Within rev-vdW-DF2, Si3H8* → SiH3SiHSiH3* + H* on the Si-terminated Mo3Si(110) surface with 3.0 CO/nm² preadsorbed (slab cell with a surface area of 1.35 nm²) is found to have a Si-H distance in the transition state (breaking bond) of 2.11 Å, a magnitude of the transition state's imaginary frequency (rigid slab) of 439 cm-1, a net Bader charge on the adsorbate in the transition state of -0.46 e and a zero-point correction to the forward barrier of -0.06 eV.